Simulation summary

BEEF-vdW run on PdAuAg (C2), (100) surface, 4.6 Å film (remark: doubtful) finished: electron work function = 5.3 eV
DFT (r2SCAN) run on Co2P2Ti(11-20) surface (P-3m1), 3.6 Å film finished: electron work function = 4.5 eV
TM run on Ge2Te3 (R-3m), sheet, 1 layer finished: electron work function = 4.8 eV
DFT-PBEsol run on MoNiRu(010) surface (P2_1/m), 8.4 Å film finished: electron work function = 4.9 eV